## NiAl₃ (#12), +2% uniaxial strain along [100]
DFT (LDA) results
density of electronic states g(E) within roughly 0.2 eV on either side of the Fermi level: 0.468 states/eV per atom
average band velocity magnitude at EF: 6.859 10⁵ m/s
energy difference ΔE with respect to the unstrained lattice: 0.300 meV atom⁻¹
uniaxial tensile stress (negative in compression): 0.571 GPa

## NiAu₂Cu (#47)
WC results
calculated VBM–CBM gap: 0.00 eV

## Mo2Si3C5 (R3m)
DFT-r2SCAN results
density of electronic states g(E) within roughly 0.2 eV on either side of the Fermi level: 0.364 states/eV per atom

## In₂GaAl₂N₅ (#160), -1% uniaxial strain along [1-100]
DFT-r2SCAN results
energy difference ΔE with respect to the unstrained lattice: 0.899 meV atom⁻¹
uniaxial tensile stress (negative in compression): -2.268 GPa